Simulation summary

[HSE] Si, complex formed by tin on a lattice site and nitrogen on a lattice site, lowest formation energy configuration for each q: change in defect formation energy at -1.5% volumetric strain under hydrostatic deformation, charge state -1, Fermi level at the VBM = -130 meV, change in defect formation energy at +1.5% volumetric strain under hydrostatic deformation, charge state -1, Fermi level at the VBM = 120 meV, change in defect formation energy at +2% biaxial strain in the (001) plane, most favorable orientation, charge state -1, Fermi level at the VBM = -29 meV, E_form(ε = -1%) − E_form(ε = 0), uniaxial σ ∥ [110], q = -1, EF = EV, lowest-energy orientation = -191 meV, E_form(ε = +1%) − E_form(ε = 0), uniaxial σ ∥ [110], q = -1, EF = EV, lowest-energy orientation = -69 meV
[r²SCAN] alpha-quartz SiO2, interstitial iron, spin-polarized, total moment 3 μB at charge state +1 and 4 μB at charge state 0, not the lowest-energy structure but a metastable one at charge state +1 (remark: the spin is unsure; one vibration describes it poorly; from an extrapolated curve; such values missed their lab check): Huang–Rhys S of the final charge state 0 after a vertical transition at the geometry of charge state +1 = 78
[rev-vdW-DF2] dissociation of adsorbed CH3N(CH2)CH3 into adsorbed CH3N(CH)CH3 and H on Cu(111): transition-state C–H bond length for the bond being broken = 1.53 Å, TS imaginary mode frequency with a frozen slab (absolute value) = 715 cm-1, net charge on the adsorbate at the saddle point (Bader partitioning) = -0.13 e, zero-point energy correction to the forward activation energy = -0.18 eV
[GGA-PBEsol] polar orthorhombic (Pca21) ZrO2, (111) film at +3% biaxial strain, lowest unconstrained path found for polarization reversal in 32 formula units (remark: not checked against measurements): ferroelectric switching barrier = 10.6 meV per formula unit
[r²SCAN] β-Ga2O3 (C2/m), complex formed by interstitial hydrogen and a gallium vacancy, defect charge -2, 4-fold, 4-fold and 4-fold Ga sites with respective Ga–O distances of 1.84–1.87, 1.84–1.87 and 1.84–1.87 Å (remark: such values missed their lab check, which had only other elements): Ga 2p binding energy shift relative to defect-free bulk in the initial-state approximation (single atom 1.0 Å from the defect centre) = -0.75 eV, Ga 2p binding energy shift relative to defect-free bulk in the initial-state approximation (single atom 2.3 Å from the defect centre) = -1.11 eV, Ga 2p binding energy shift relative to defect-free bulk in the initial-state approximation (single atom 5.6 Å from the defect centre) = -0.36 eV
[harmonic transition-state theory on RPBE//rev-vdW-DF2] amidine formation on Ru(10-11) via Me-amd(ad) + H2O(ad) → HMe-amd(ad) + OH(ad), HMe-amd: N,N'-dimethylacetamidine, Me-amd: N,N'-dimethylacetamidinate: log10(kf/s⁻¹) at 200 °C, per site at unit coverages = 5.3, log10(kf/s⁻¹) at 300 °C, per site at unit coverages = 6.3, log10(kf/s⁻¹) at 400 °C, per site at unit coverages = 7.0, log₁₀(k_−1/s⁻¹), reverse step, per site with θ = 1 for each reacting adsorbate, T = 300 °C = 6.7
[B2GP-PLYP-D3(BJ)//ωB97X-D3(BJ)] dissociative electron capture by gaseous InHF2 to give InF2⁻ and atomic hydrogen (remark: not checked against measurements): thermochemical threshold at 0 K = -0.39 eV
[r2SCAN + SOC] A15 Nb3Os (Pm-3n), geometry optimized at the r²SCAN level: ρλ at constant λ = 11.1 ×10⁻¹⁶ Ω m²
[ωB97M-V without VV10//ωB97X-D3(BJ)] gaseous GeMe3(OtBu), name: (tert-butoxy)trimethylgermane: magnitude of the dipole moment = 1.26 D
[ωB97X-D3(BJ)] gaseous HfCl3(NMe2)⁻, doublet, anion of: trichloro(dimethylamido)hafnium: vibrational zero-point energy = 2.285 eV
[scalar-relativistic r2SCAN] an isolated pair of neutral Ag and Sb atoms, lowest electronic state found, relative to the separate atoms (remark: not checked against measurements): two-body interaction energy at 1.4 Å separation = 46.31 eV, two-body interaction energy at 1.5 Å separation = 29.29 eV, two-body interaction energy at 1.6 Å separation = 18.27 eV, two-body interaction energy at 1.8 Å separation = 6.394 eV, two-body interaction energy at 2 Å separation = 1.300 eV, two-body interaction energy at 2.2 Å separation = -0.817 eV
[TASK on r2SCAN geometries] hexagonal SiC (4H, P6₃mc) containing 7.6×10²⁰ Te atoms/cm³ in place of 1.56% of the Si atoms, uncharged dopants in a regular array, each on a hexagonal site next to 4 carbon atoms, r2SCAN lattice as before doping, 3m symmetry at the dopant, SOC ignored (remark: not checked against measurements; another form is close in energy, and other methods may prefer it): doping-induced valence band edge shift (aligned at the host cores) = -0.028 eV, spectral weight retained by the valence band edge = 99 %, Te-projected weight of the valence-band edge = 0.5 %, CBM shift upon doping, with host-core alignment = -0.012 eV, spectral weight retained by the conduction band edge = 85 %, Te character at the bottom of the conduction band = 3.4 %